{"formula": "amorphous In-Ga-O with In:Ga = 1:5", "case": "Ga atom (bonded to 4 O; 2.29 Å from the defect) at interstitial H (charge +1; as a hydroxyl; nearest metals Ga at 2.3 Å, Ga at 2.4 Å, Ga at 2.5 Å, Ga at 2.8 Å and Ga at 3.4 Å)", "xc": "HSE06 on r2SCAN geometries", "remark": "such values missed their lab check; a learned potential made the glass; includes a lasting rearrangement of the glass", "gallium-71 quadrupolar coupling C_Q [MHz]": 14.3}